Calculated properties

| Crystal | System | Functional | Computed electronic band gap [eV] |
|---|---|---|---|
| ScPt2In | film with its surfaces parallel to the (110) planes, about 7 Å thick, with Sn for the outermost In | HSE12s+SOC | 0.0 |